Simulation summary

LDA run on Cu2Ta4O11 (C2/c, #15), compare: mixture finished: computed Kohn–Sham gap in the local-density approximation (LDA) = 1.47 eV
LDA run on rocksalt zirconium nitride (Fm-3m, #225), compare: structure finished: computed Kohn–Sham gap in the local-density approximation (LDA) = 0.00 eV; vs experimental value: band gap = 0 eV (NaCl type, a metal, no gap)